At the revPBE level, Li4NbCu3O8 (C2/m) shows a net magnetization of 0.00 μB/atom.